We ran r2SCAN meta-GGA on a neutral missing nitrogen atom in Ti₄GeN₂ [Cmcm, #63] (N-rich limit) and found that its defect formation enthalpy ΔHf is 4.11 eV.

We ran r2SCAN meta-GGA on a neutral missing silicon atom in Ge₃Si₁₃ [P1, #1] (lattice site 1a (0.87 0.62 0.13), μ_Si at the Si-rich limit) and found that its defect formation enthalpy ΔHf is 3.41 eV.

When a neutral missing ytterbium atom in RbYbSb [P4/nmm, #129] (Yb-rich limit) is calculated with r2SCAN+rVV10 (remark: may be in an excited spin state), the defect formation enthalpy ΔHf is 1.35 eV.

When a neutral missing tellurium atom in Pd₁₃Te₃ [Fd3̄m, #227] (16c position, (x, y, z) = (0, 0, 0), tellurium-rich environment) is calculated with r2SCAN meta-GGA (remark: ends as Pd on Te's site beside a vacancy of Pd), the defect formation enthalpy ΔHf is 1.92 eV.

When a neutral missing indium atom in InAlN₂ [Pna2₁, #33] (In-rich limit) is calculated with r2SCAN meta-GGA, the defect formation enthalpy ΔHf is 6.20 eV.

When a neutral Cd vacancy in Cd2GeP4 [Pnma] (Cd-rich) is calculated with r2SCAN meta-GGA, the defect formation enthalpy ΔHf is 1.90 eV.

When a neutral missing cesium atom in CsEuSiS₄ [P2₁2₁2₁, #19] (Cs-rich limit) is calculated with r2SCAN+rVV10, the defect formation enthalpy ΔHf is 4.66 eV.

When a neutral missing gallium atom in SrGa₂S₄ [Cccm, #66] (Ga-rich limit) is calculated with r2SCAN meta-GGA, the defect formation enthalpy ΔHf is 5.14 eV.

When a neutral missing phosphorus atom in Mn₂(PO₄)Cl [Pna2₁, #33] (P-rich limit) is calculated with r2SCAN+U, the defect formation enthalpy ΔHf is 10.87 eV.

We ran r2SCAN meta-GGA on a neutral missing oxygen atom in danburite (CaSi₂B₂O₈) (4c position, (x, y, z) = (0.49, 0.25, 0.84), oxygen-rich environment) and found that its defect formation enthalpy ΔHf is 5.69 eV.

We ran r2SCAN meta-GGA on a neutral missing rubidium atom in wadeite-type Rb₂SnSi₃O₉ (Rb-rich limit) and found that its defect formation enthalpy ΔHf is 5.47 eV.

When a neutral missing oxygen atom in ilmenite-type CuVO₃ [R3̄, #148] (O-rich limit) is calculated with r2SCAN meta-GGA, the defect formation enthalpy ΔHf is 3.86 eV.